* Cr2Al3 (P4132), (110) surface, 9.1 Å film: r²SCAN+rVV10 work function 4.3 eV
* GaTaO4 (gallium orthotantalate) (C2/m), (100) surface, 12.0 Å thin film: DFT-r2SCAN surface energy 1.9 J/m2
* 8H-zinc monosulfide (P63mc), I atom occupying a S lattice site (I_{S}) (site 1 of 4), 1 out of 32: DFT-HSE06 (remark: doubtful) computed widest gap near the Fermi level 2.170 eV, net spin moment of the cell 0.500 μB, largest spin moment on one atom 0.041 μB [experiment: undoped ZnS (8H, P63mc): band gap = 3.83 eV]
* ThCdNAs (R-3m), S atom occupying a N lattice site (S_{N}), 1 out of 8: DD-r²SCANH computed widest gap near the Fermi level 0.795 eV, computed gap between filled and empty levels 0.795 eV, net spin moment of the cell 1 μB, largest spin moment on one atom 0.059 μB
* HfTa4VC4 (P2/m): SCAN+rVV10 density of states within about 0.4 eV of the Fermi level 0.319 states/eV per atom
* SnGe2Si3N8 (R-3m), O substituting for N (next to 1 Ge and 3 Si), 1 in 16: DFT-r2SCAN lattice constant a 5.690 Å, lattice constant c 14.67 Å, change in volume per atom 2.135 %
* SnBGe10 (P1), far pair: DFT-HSE06 (remark: doubtful: it includes the strain energy of another functional's geometry) interaction energy of the pair (negative for attraction) 0.011 eV
* Bi2Sb4SeTe8 (Cm): HLE16 computed band gap 0.7 eV
* Mg3RhAl3Si2 (P-62m), (10-10) surface, 11.6 Å thin film: r²SCAN+SOC work function 3.9 eV
* ZrTiGe (P-62m): AM05 (remark: doubtful: it includes the strain energy of another functional's geometry) formation energy -0.6 eV/atom
* Sn5GeN8 (R-3m): DFT-r2SCAN volume 13 Å³/atom
* Mn2Pd4InSn (R-3m), neutral Sn-on-Pd antisite defect (Sn_{Pd}) (next to 1 In, 4 Mn and 3 Sn), calculated in a cell of 32 atoms: SCAN+rVV10 density of states within about 0.4 eV of the Fermi level 0.373 states/eV per atom, spin polarisation near the Fermi level -20.65 %, net spin moment of the cell 34.37 μB, largest spin moment on one atom 4.132 μB
* Sc2Ni4GaGe3 (P-4m2), In atom occupying a Ge lattice site (In_{Ge}) (4-fold site), 1 out of 12: DFT-r2SCAN substitution energy 1.0 eV
* Ni4CuAuAl10 (C2): DFT-PBEsol density of states within about 0.4 eV of the Fermi level 0.313 states/eV per atom, energy of mixing from Ni2CuAl5 and Ni2AuAl5 in the P2 structure -1.444 meV/atom
* KBaHgSb (F-43m): DFT-PBEsol electron effective mass 0.18 m_e
* Al3GaP2Sb2 (Pm): DFT-r2SCAN mean distance from Ga to its 4 nearest neighbours 2.497 Å, mean distance from Al to its 4 nearest neighbours 2.535 Å
* Sc2Pt4AlSi (Amm2), (010) surface, 7.1 Å thin film: DFT-PBEsol density of states within about 0.2 eV of the Fermi level 0.479 states/eV per atom
* CuIn5S4Se4 (P-42m), Sb atom occupying a Se lattice site (Sb_{Se}), 1 out of 8: DFT-HSE06 (remark: doubtful: it includes the strain energy of another functional's geometry) substitution energy 2.1 eV
* CaNiSi2 (Cmcm), (001) surface, 7.8 Å thin film: DFT-r2SCAN work function 4.1 eV
* La5As4Bi (R-3m), (11-20) surface, 8.7 Å thin film: DFT-HSE06 (remark: doubtful: it includes the strain energy of another functional's geometry) surface energy 1.1 J/m2
* BaMg2AgZn (I4mm), Au substituting for Ag, 1 in 9: DFT-PBEsol substitution energy -1.0 eV
* Ag2Cu7 (P-31m): DFT-PBEsol bulk modulus 152 GPa
* BaAgSi (P63/mmc), (11-20) surface, 4.4 Å thin film: MS0 (remark: doubtful: it includes the strain energy of another functional's geometry) surface energy 0.7 J/m2
* Nb2TiSiC4 (P3m1), neutral vacancy on the Nb sublattice (V_{Nb}) (site 1 of 2), relative to the pure elements, supercell of 32 atoms: revTPSS (remark: doubtful: it includes the strain energy of another functional's geometry) formation energy 3.8 eV